First-principles data

When the Ge primary knock-on atom (PKA) in SiGe in F4̄3m (bonded to 4 Si, 144-atom cell at 0 K, kicked along [-0.2 -1 -0.57], 29° from pointing at a bonded neighbour, on a line that passes 1.2 Å from the Si atom 2.1 Å ahead, one trajectory after a recoil of 22.6 eV) is calculated with RPBE on r²SCAN geometries (remark: not checked against measurements), the stored defect energy after relaxation is 5.64 eV.
We ran r²SCAN on the Si primary knock-on atom (PKA) in Si₃N₄ (β-Si3N4 structure, bonded to 4 N, 182-atom cell at 0 K, kicked about 3° off [-1010], 55° from pointing at a bonded neighbour, on a line that passes 0.9 Å from the N atom 3.2 Å ahead, one trajectory after a recoil of 74 eV) (remark: not checked against measurements) and found that its stored defect energy after relaxation is 16.95 eV.
When the C primary knock-on atom (PKA) in SiC in F4̄3m (bonded to 4 Si, 184-atom cell at 0 K, kicked along [0.17 -1 0.01], 48° from pointing at a bonded neighbour, on a line that passes 0.7 Å from the C atom 4.3 Å ahead, one trajectory after a recoil of 20.6 eV) is calculated with RPBE on r²SCAN geometries (remark: not checked against measurements), the stored defect energy after relaxation is 10.72 eV.
When the O primary knock-on atom (PKA) in MgO in Fm3̄m (bonded to 6 Mg, 184-atom cell at 0 K, kicked along [-0.24 -0.73 1], 37° from pointing at a bonded neighbour, on a line that passes 0.7 Å from the O atom 2.9 Å ahead) is calculated with r²SCAN molecular dynamics (remark: not checked against measurements), the stored energy of the relaxed damage for a recoil energy of 24.8 eV is 9.94 eV.